First-principles data

crystal, symmetry, case, method, result, measured
cesium copper chromium fluoride Cs2CuCrF6, "Fm-3m, cubic", -, r2SCAN+U, calculated density 5.25 g/cm^3, -
VBO4, "I-4, tetragonal", -, r2SCAN meta-GGA, calculated density 2.49 g/cm^3; atomization energy per atom 6.19 eV/atom, -
barium chromium sulfide Ba2CrS3, "P4/nmm, tetragonal", -, r2SCAN meta-GGA, calculated density 4.26 g/cm^3; signed distance to the hull of all other phases (positive above) 9 meV atom⁻¹; atomization energy per atom 4.65 eV/atom; density of states at the Fermi level 0.06 per eV per atom, -
V-Ni-Be compound VNi2Be, "Fm-3m, cubic", no spin, r2SCAN meta-GGA, calculated density 6.99 g/cm^3; atomization energy per atom 4.66 eV/atom; density of states at the Fermi level 1.17 per eV per atom, -
bismuth telluride BiTe2, "P4/nmm, tetragonal", -, DFT (PBE), calculated density 8.02 g/cm^3; signed distance to the hull of all other phases (positive above) 145 meV atom⁻¹; atomization energy per atom 2.51 eV/atom; density of states at the Fermi level 0.60 per eV per atom, -
rubidium ozonide (RbO3), "Amm2, orthorhombic", -, r2SCAN meta-GGA, calculated density 2.87 g/cm^3; signed distance to the hull of all other phases (positive above) 51 meV atom⁻¹; atomization energy per atom 2.98 eV/atom, -
XeO2F2, Fmm2, -, r2SCAN+D4, calculated density 4.15 g/cm^3; signed distance to the hull of all other phases (positive above) 525 meV atom⁻¹, "XeO2F2 (orthorhombic, Pbcm): density 4.1 g/cm³ (298 K)"
cobalt indium arsenide Co4InAs3, "Imm2, orthorhombic", -, r2SCAN meta-GGA, calculated density 8.52 g/cm^3; signed distance to the hull of all other phases (positive above) 74 meV atom⁻¹; atomization energy per atom 3.87 eV/atom; density of states at the Fermi level 0.36 per eV per atom, -